According to r2SCAN+SOC, La₂Si in Cmcm has a volume of 31.0 Å³ per atom.

At the SevenNet-l3i5 (machine-learned potential) level, SnGe₂Te₃ in Cm shows a volume of 30.3 Å³ per atom.

According to mBEEF, Ca₂GaSi₃ in Pmm2 has a volume of 21.2 Å³ per atom.

At the PET-OMat-S (machine-learned potential) level, NiCuGa in Amm2 shows a volume of 14.4 Å³ per atom.